When a neutral Li interstitial (Li<sub>i</sub>) in rutile vanadium(IV) oxide [P4<sub>2</sub>/mnm] (24-atom supercell) is calculated with DFT (PBEsol), the largest shift of a host atom is 0.166 Å.
When a neutral O interstitial (O<sub>i</sub>) in CaF2-type platinum dialuminide (24-atom supercell) is calculated with DFT (PBEsol), the largest shift of a host atom is 0.217 Å.
When a neutral O interstitial in Mg2ZnSTe2 [P3m1] (24-atom cell) is calculated with DFT (r2SCAN), the largest shift of a host atom is 1.675 Å.
We ran DFT (PBEsol) on neutral interstitial P (P<sub>i</sub>) in AlAsInP [R3m] (-1.5% biaxial strain in the (0001) plane of the ordered structure, 28-atom supercell) and found that its largest shift of a host atom is 1.143 Å.
We ran DFT (PBEsol) on a neutral Cu interstitial (Cu<sub>i</sub>) in GeO<sub>8</sub>SiZn<sub>4</sub> [I-4] (28-atom supercell) and found that its largest shift of a host atom is 1.196 Å.
We ran DFT (PBEsol) on a neutral missing O atom (v<sub>O</sub>) (next to 1 W) in ordered Mo<sub>0.5</sub>W<sub>0.5</sub>O<sub>3</sub> [P4mm] (32-atom supercell) and found that its largest shift of a host atom is 0.412 Å.
When a neutral C interstitial (C<sub>i</sub>) in bcc elemental iron (32-atom supercell) is calculated with DFT (PBE), the largest shift of a host atom is 0.345 Å.
When a neutral missing C atom (v<sub>C</sub>) (next to 1 Si) in C<sub>2</sub>Ge<sub>3</sub>Si<sub>3</sub>Sn<sub>2</sub> [P1] (30-atom supercell) is calculated with DFT (PBE), the largest shift of a host atom is 0.453 Å.
When neutral interstitial Mo (Mo<sub>i</sub>) in ordered W<sub>0.25</sub>Mo<sub>0.75</sub>S<sub>2</sub> [Pmm2] (24-atom supercell) is calculated with PBE+D3(BJ), the largest shift of a host atom is 0.963 Å.
We ran DFT (PBEsol) on neutral interstitial P (P<sub>i</sub>) in GaIn<sub>2</sub>P<sub>3</sub> [P3m1] (24-atom supercell) and found that its largest shift of a host atom is 1.150 Å.
When neutral interstitial O (O<sub>i</sub>) in ordered Ge<sub>0.25</sub>Si<sub>0.75</sub>O<sub>2</sub> [C2/m] (36-atom supercell) is calculated with DFT (LDA), the largest shift of a host atom is 0.836 Å.
When neutral interstitial Ti (Ti<sub>i</sub>) in δ′-dititanium nitride (30-atom supercell) is calculated with DFT (PBEsol), the largest shift of a host atom is 0.946 Å.